DFT results

DFT-PBEsol gives silver as a solute on the (111) face of Ni (Fm-3m, #225) (unreconstructed, with the A step (close-packed, with a square microfacet), on the vicinal (557) surface with terraces 12.0 Å wide, one Ag per 7.3 Å of step, with Ag as an adatom on the terrace, in an hcp hollow) a local magnetic moment on Ag of 0.0 Bohr magnetons.
DFT-r2SCAN gives vacancy-mediated migration of silver in Ti2N (P4_2/mnm, #136) (on Ti's site, paired with a vacancy of Ti) a magnetic moment of the silver atom in the minimum-energy configuration of 0.01 Bohr magnetons, a defect relaxation volume in the ground state of 0.7 Å³, a closest Ag-N contact in the lowest-energy structure of 2.38 Å and a closest Ag-Ti contact in the lowest-energy structure of 2.78 Å.